Calculated properties

formula, space group, case, theory, remark, E_surf [J m-2]
Ba₂MgSn₆, No. 164, "(10-10) face, 18.0 Å film", r2SCAN meta-GGA, -, 0.4
Hf₂Nb₃TiC₆, No. 12, "(100) face, 9.5 Å film", vdW-DF-C09, doubtful: it includes the strain energy of another functional's geometry, 4.0
Hf2PdNi3Al2, P3m1, "(11-20) surface, 10.2 Å film", DFT (PBEsol), -, 2.2
SrLaCu2Sb2, P-3m1, "(11-20) surface, 6.6 Å film", HSE06 hybrid DFT, doubtful: it includes the strain energy of another functional's geometry, 0.9